Calculations on an O atom (bonded to 3 In at 2.08 to 2.14 Å) in amorphous InGaZnO4 (defect-free, quenched sample 2) with HSE06 on r²SCAN geometries (remark: such values missed their lab check; a learned potential made the glass) yield a ¹⁷O quadrupolar coupling constant C_Q of 5.21 MHz.
Calculations on an O atom (bonded to 3 In and 1 Zn; to 3 In without the defect; 3.58 Å from the defect) at an O vacancy (charge 0; the missing O was bonded to 3 In and 1 Ga; nearest metals In at 1.5 Å, In at 1.9 Å, Ga at 2.4 Å, In at 2.8 Å and Zn at 3.2 Å) in amorphous oxide with a metal composition of In:Ga:Zn = 2:1:1 with LAK on r²SCAN geometries (remark: such values missed their lab check; a learned potential made the glass; includes a lasting rearrangement of the glass) yield a ¹⁷O quadrupolar coupling constant C_Q of 2.74 MHz.